Computed values

formula & symmetry & theory & m$_e$* [m_e] \\
\hline
La$_4$N$_2$Se$_3$ & C2/c & r²SCAN+rVV10 & 1.10 \\
C$_{16}$H$_8$F$_4$N$_2$S$_2$ & P2$_1$/c & r²SCAN+rVV10 & 4.90 \\
TlPuF$_4$ & P4/mmm & r²SCAN & 17.00 \\
C$_2$H$_7$Cl$_2$MnNO$_2$ & C2/c & r²SCAN+U+rVV10 & 7.20 \\
K$_3$InF$_7$ & Cm & r²SCAN & 8.60 \\
spodiosite-type Ca$_2$(PO$_4$)Cl & - & r²SCAN & 0.57 \\
Ba$_2$CrO$_3$F & P4/nmm & r²SCAN+U & 12.00 \\
PbAsF$_5$ & P1 & r²SCAN & 1.60 \\
Zn$_2$P$_3$Cl & C2/c & r²SCAN & 0.43 \\
RbCl$_5$ & Cm & r²SCAN+rVV10 & 1.60 \\
BaLa$_2$O$_4$ & Cmcm & r²SCAN & 0.76 \\
Na2GeBr4 & Pbam & r²SCAN+rVV10 & 0.59 \\
Pb3(XeF2)11(PF6)6 & C2/m & r²SCAN+rVV10 & 1.50 \\
KPtO2 & Cmcm & r²SCAN & 14.00 \\
Ca$_6$SbAs$_3$ & Cmc2$_1$ & r²SCAN+rVV10 & 0.37 \\
PmRhTeO$_6$ & P$\bar{3}$1c & r²SCAN & 4.00 \\
La$_2$BiCuS$_5$ & Pnma & r²SCAN & 1.70 \\
CrP2O7 & P21 & r²SCAN+U & 4.70 \\
MgHg2Se2S & Cmc21 & r²SCAN+rVV10 & 0.11 \\
Ba4GeSi & R-3m & r²SCAN & 0.85 \\
GaV$_2$O$_5$ & C2/c & r²SCAN+U & 2.40 \\
Li$_2$Bi(CO$_3$)(PO$_4$) & P2$_1$ & r²SCAN & 6.70 \\
Tutton salt K$_2$Ni(SO$_4$)$_2$·6H$_2$O & - & r²SCAN+U & 47.00 \\
BaAl2Ge2O8 & P21/c & r²SCAN & 0.46 \\